Formula & Space group & Method & Result \\
\hline
Sn$_{5}$GaAu$_{4}$ & Immm, orthorhombic & r2SCAN & ρ × λ (worst axis) 20.7 ×10⁻¹⁶ Ω m² \\
TiTaAl6 & P4/mmm & r2SCAN & ρ × λ (worst axis) 33.9 ×10⁻¹⁶ Ω m² \\
AuPtRhHf & I$\bar{4}$m2, tetragonal & r2SCAN & ρ × λ (worst axis) 16.6 ×10⁻¹⁶ Ω m² \\
IrSc$_{3}$Y$_{3}$Te$_{2}$ & P$\bar{6}$2m, hexagonal & r2SCAN & ρ × λ (worst axis) 58.3 ×10⁻¹⁶ Ω m²; degree of transport spin polarisation 24 % \\
ZnCa$_{3}$ & Pnma, orthorhombic & r2SCAN & ρ × λ (worst axis) 28.5 ×10⁻¹⁶ Ω m² \\
PdNi$_{2}$Se$_{6}$ & C2/m, monoclinic & r2SCAN+rVV10 & ρ × λ (worst axis) 19.5 ×10⁻¹⁶ Ω m² \\
RhAuGa4 & Imma & r2SCAN & ρ × λ (worst axis) 13.4 ×10⁻¹⁶ Ω m² \\
Pd$_{4}$MgSr$_{2}$P$_{3}$ & P$\bar{4}$m2, tetragonal & r2SCAN & ρ × λ (worst axis) 25.9 ×10⁻¹⁶ Ω m² \\
La3Pt2B2N3 & I4/mmm & r2SCAN & ρ × λ (worst axis) 43.7 ×10⁻¹⁶ Ω m² \\
Ga$_{4}$RhCoY$_{2}$ & Amm2, orthorhombic & r2SCAN & ρ × λ (worst axis) 25.9 ×10⁻¹⁶ Ω m² \\
Re$_{2}$Sc$_{5}$C$_{7}$ & Cmmm, orthorhombic & r2SCAN & ρ × λ (worst axis) 134 ×10⁻¹⁶ Ω m² \\
Ca5Ge3F & I4/mcm & r2SCAN & ρ × λ (worst axis) 88.2 ×10⁻¹⁶ Ω m²; degree of transport spin polarisation -62 % \\
Au$_{3}$Ge$_{2}$Sb$_{2}$ & C2/m, monoclinic & r2SCAN & ρ × λ (worst axis) 24.7 ×10⁻¹⁶ Ω m² \\
Ta$_{3}$Sb$_{2}$S$_{6}$ & P6$_{3}$/mcm, hexagonal & r2SCAN & ρ × λ (worst axis) 54.4 ×10⁻¹⁶ Ω m² \\
Rh$_{8}$Ni$_{3}$ & C2/m, monoclinic & r2SCAN & ρ × λ (worst axis) 11.5 ×10⁻¹⁶ Ω m² \\
RhMn$_{2}$Se$_{4}$ & Cm, monoclinic & r2SCAN & ρ × λ (worst axis) 51.7 ×10⁻¹⁶ Ω m² \\
C16H4AgCl4N8 & I41/a & r2SCAN+rVV10 & ρ × λ (worst axis) 480 ×10⁻¹⁶ Ω m² \\
Au$_{4}$PdTi & C2/m, monoclinic & r2SCAN & ρ × λ (worst axis) 22.9 ×10⁻¹⁶ Ω m² \\
MnCu4Au & Cmmm & r2SCAN & ρ × λ (worst axis) 12.8 ×10⁻¹⁶ Ω m² \\
ReWV$_{6}$ & P4/mmm, tetragonal & r2SCAN & ρ × λ (worst axis) 8.29 ×10⁻¹⁶ Ω m² \\
ordered Mg$_{2.5}$Zn$_{2.5}$Rh & C2/m, monoclinic & r2SCAN & ρ × λ (worst axis) 24.0 ×10⁻¹⁶ Ω m² \\
Pt$_{2}$Y$_{5}$Sb & I4/mcm, tetragonal & r2SCAN & ρ × λ (worst axis) 35.4 ×10⁻¹⁶ Ω m² \\
PbIn$_{2}$AgBa & I4mm, tetragonal & r2SCAN & ρ × λ (worst axis) 85.0 ×10⁻¹⁶ Ω m² \\
Al$_{2}$Ag$_{7}$ & P$\bar{3}$m1, trigonal & r2SCAN & ρ × λ (worst axis) 10.8 ×10⁻¹⁶ Ω m² \\
Pd4BiAs3 & Imm2 & r2SCAN & ρ × λ (worst axis) 25.6 ×10⁻¹⁶ Ω m² \\
V4NiAuC2 & P-6m2 & r2SCAN & ρ × λ (worst axis) 18.1 ×10⁻¹⁶ Ω m²; degree of transport spin polarisation 4 % \\
Zn$_{2}$ScSi$_{2}$ & C2/m, monoclinic & r2SCAN & ρ × λ (worst axis) 34.8 ×10⁻¹⁶ Ω m² \\
ThSiSe & I4/mmm, tetragonal & r2SCAN & ρ × λ (worst axis) 580 ×10⁻¹⁶ Ω m² \\
ordered Mg$_{0.5}$Zn$_{0.5}$Zr & Cm, monoclinic & r2SCAN & ρ × λ (worst axis) 18.1 ×10⁻¹⁶ Ω m² \\
RhRuYSi$_{2}$ & I$\bar{4}$m2, tetragonal & r2SCAN & ρ × λ (worst axis) 18.5 ×10⁻¹⁶ Ω m² \\
Zn$_{2}$Ni$_{3}$Mg & P4/mmm, tetragonal & r2SCAN & ρ × λ (worst axis) 13.2 ×10⁻¹⁶ Ω m² \\
Pt$_{2}$V$_{4}$CN & P$\bar{3}$m1, trigonal & r2SCAN & ρ × λ (worst axis) 24.5 ×10⁻¹⁶ Ω m² \\